DFT results

## Ca2MnIrSi2 (space group P-4m2)
r2SCAN results
average surface energy of the equilibrium crystal shape: 0.84 J m-2
largest {hkl} Wulff area fraction: 48 %
flatness of the equilibrium crystal habit: 2.23
elongation ratio of the Wulff shape: 1
sphericity (Wulff construction): 0.84
nanoparticle formation energy (size 5 nm): -0.522 eV/atom

## CeLi$_2$P$_2$ (space group P$\bar{3}$m1), face: (0 0 1)
r2SCAN results
average surface energy of the equilibrium crystal shape: 0.54 J m-2
largest {hkl} Wulff area fraction: 61 %
flatness of the equilibrium crystal habit: 1.78
elongation ratio of the Wulff shape: 1
sphericity (Wulff construction): 0.80
nanoparticle formation energy (size 5 nm): -1.047 eV/atom

## Li$_2$PtF$_6$ (lithium hexafluoroplatinate(IV)) (space group P$\bar{3}$1m)
r2SCAN results
average surface energy of the equilibrium crystal shape: 0.42 J m-2
largest {hkl} Wulff area fraction: 53 %
flatness of the equilibrium crystal habit: 1
elongation ratio of the Wulff shape: 1.2
sphericity (Wulff construction): 0.93
nanoparticle formation energy (size 5 nm): -2.303 eV/atom

## RbLaNb2O7 (space group Imma)
r2SCAN results
average surface energy of the equilibrium crystal shape: 0.50 J m-2
largest {hkl} Wulff area fraction: 58 %
flatness of the equilibrium crystal habit: 2.88
elongation ratio of the Wulff shape: 1.17
sphericity (Wulff construction): 0.74
nanoparticle formation energy (size 5 nm): -3.019 eV/atom

## CeBaN$_2$ (space group R$\bar{3}$m)
r2SCAN results
average surface energy of the equilibrium crystal shape: 0.44 J m-2
largest {hkl} Wulff area fraction: 99 %
flatness of the equilibrium crystal habit: 1
elongation ratio of the Wulff shape: 1.04
sphericity (Wulff construction): 0.81
nanoparticle formation energy (size 5 nm): -1.166 eV/atom

## LiHfCN$_3$ (space group R$\bar{3}$m)
r2SCAN results
average surface energy of the equilibrium crystal shape: 0.67 J m-2
largest {hkl} Wulff area fraction: 57 %
flatness of the equilibrium crystal habit: 1.46
elongation ratio of the Wulff shape: 1
sphericity (Wulff construction): 0.83
nanoparticle formation energy (size 5 nm): -1.001 eV/atom

## Rb$_2$ZrO$_3$ (rubidium metazirconate) (space group P6$_3$/mcm)
r2SCAN results
average surface energy of the equilibrium crystal shape: 0.41 J m-2
flatness of the equilibrium crystal habit: 1
elongation ratio of the Wulff shape: 1.15
sphericity (Wulff construction): 0.93
nanoparticle formation energy (size 5 nm): -2.526 eV/atom

## Hf$_{11}$CaRb$_2$N$_{16}$ (space group P$\bar{3}$m1)
r2SCAN results
average surface energy of the equilibrium crystal shape: 0.64 J m-2
largest {hkl} Wulff area fraction: 70 %
flatness of the equilibrium crystal habit: 4.9
elongation ratio of the Wulff shape: 1
sphericity (Wulff construction): 0.59
nanoparticle formation energy (size 5 nm): -1.600 eV/atom

## zircon-type neodymium(III) phosphate
r2SCAN results
average surface energy of the equilibrium crystal shape: 0.89 J m-2
largest {hkl} Wulff area fraction: 63 %
flatness of the equilibrium crystal habit: 1
elongation ratio of the Wulff shape: 1.82
sphericity (Wulff construction): 0.84
nanoparticle formation energy (size 5 nm): -3.134 eV/atom

## Sn$_3$Hf$_5$H$_8$ (space group P4/mmm)
r2SCAN results
average surface energy of the equilibrium crystal shape: 0.67 J m-2
largest {hkl} Wulff area fraction: 58 %
flatness of the equilibrium crystal habit: 3.44
elongation ratio of the Wulff shape: 1
sphericity (Wulff construction): 0.72
nanoparticle formation energy (size 5 nm): -0.324 eV/atom

## RhLiF$_4$ (space group P2$_1$/c)
r2SCAN results
average surface energy of the equilibrium crystal shape: 0.76 J m-2
flatness of the equilibrium crystal habit: 1.23
elongation ratio of the Wulff shape: 1.15
nanoparticle formation energy (size 5 nm): -2.198 eV/atom

## Tb$_5$Al$_4$C$_6$H$_2$ (space group R$\bar{3}$m)
r2SCAN results
average surface energy of the equilibrium crystal shape: 0.88 J m-2
largest {hkl} Wulff area fraction: 51 %
flatness of the equilibrium crystal habit: 2.45
elongation ratio of the Wulff shape: 1
nanoparticle formation energy (size 5 nm): -0.395 eV/atom